Computed values

At the DFT-PBE level, CdZnSeTe (P3m1) (+0.8% strain applied along the [11-20] axis) shows a theoretical band gap of 0.0 eV.

According to DFT-HSE06, H4NBr (P-43m) has a theoretical band gap of 5.5 eV.

At the GW (G₀W₀@PBE) level, GeSiO4 (Cmmm) shows a theoretical band gap of 5.1 eV.

At the DFT-HSE06 level, ordered Al0.5In0.5Sb (Ima2) shows a theoretical band gap of 1.5 eV.

At the DFT-r2SCAN level, hexagonal indium nitride (under biaxial strain of +0.5% in the (0001) plane) (remark: doubtful: so small a gap may close between the k-points) shows a theoretical band gap of 0.0 eV. As measured, unstrained InN (P63mc) has a band gap of 0.7 eV (300 K, direct).

At the BLYP level, SrCaVO4 (I4mm) shows a theoretical band gap of 0.0 eV.

According to DFT-PBE, Zr2TiO6 (P-3m1) (at 12 GPa) has a theoretical band gap of 2.0 eV.

At the DFT-PBE level, Fe5Cu3 (I4/mmm) shows a theoretical band gap of 0.0 eV.

At the DFT-PBEsol level, Ba3SnTi2O9 (P4/mmm) shows a theoretical band gap of 1.7 eV.

According to DFT-PBEsol, Ga5AlN5P (P3m1) (P = 16 GPa) has a theoretical band gap of 0.0 eV.

At the MS2 level, ordered Ga0.5Al0.5As (P3m1) (P = 2 GPa) shows a theoretical band gap of 1.4 eV.

According to PBE+SOC, rock-salt barium sulfide (P = 1 GPa) has a theoretical band gap of 2.1 eV. In the lab, BaS (NaCl type, Fm-3m) at ambient pressure shows a band gap of 3.81 eV (single crystal, 2 K, indirect, X conduction band to Gamma valence band).